formula, symmetry, case, method, remark, result
lithiowodginite (LiTa₃O₈), -, Ta self-interstitial (Taᵢ), HSE06, further charges may be stable, trap level E_t − E_v (4+/5+) 3.80 eV; trap depth E_c − E_t (4+/5+) 1.18 eV; trap level E_t − E_v (3+/4+) 3.82 eV; trap depth E_c − E_t (3+/4+) 1.17 eV; trap level E_t − E_v (2+/3+) 4.22 eV; trap depth E_c − E_t (2+/3+) 0.76 eV
zinc-blende InP, F-43m, O on P's site next to interstitial H, HSE06, -, metastable trap level E_t − E_v (+/2+) 0.85 eV; metastable trap depth E_c − E_t (+/2+) 0.50 eV
4H-SiC, P63mc, Ga on Si's site next to Si on C's site, HSE06, Ga_Si–Si_C(+1) can rearrange into a lower defect; Ga_Si–Si_C can rearrange into a lower defect, magnetic moment (q = +1) 0 Bohr magnetons
Ta₂PdSe₂S₄, "C2/m, no. 12", -, r2SCAN+rVV10, -, minimum interatomic separation between neighbouring layers 3.50 Å
Zn₂PN₃, "Cmc2₁, no. 36", "single N ↔ P site swap, charge: 0", r²SCAN, -, formation energy of a close antisite pair 7.73 eV
CuCd₂GaSe₄, "I4̄2m, no. 121", "(110) facet, top layer Cd₂Se₂, then CuGaSe₂, from the bulk band edges", HSE06, -, EA 4.54 eV
monoclinic HfO2, P21/c, vacancy of O next to interstitial H, PBE0, the atom fills the vacancy, trap level E_t − E_v (+/3+) 2.64 eV; trap level E_t − E_v (-/+) 5.51 eV
Mn₂TiS₆, "P3̄m1, no. 164", "(0001) facet, top layer S, then Mn, S and S, from the bulk band edges", HSE06, -, ionization potential 6.02 eV
Cu2Ga2Te3S, C2, "(20-1) surface, ending in Te over Ga, from the bulk band edges", HSE06, -, EA 3.74 eV
K₂PdAs₂, "Cmcm, no. 63", "(110) facet, top layer K, then As, from the bulk band edges", r2SCAN+rVV10, -, EA 1.22 eV
Ca3B2N4, Pnnm, -, r2SCAN with HSE06 band edges, only lower bounds, n-type pinning energy below the conduction band minimum -0.28 eV
fcc Al, -, "Al vacancy hopping, path: the easiest", r2SCAN on a learned potential's paths, -, migration barrier E_m 0.78 eV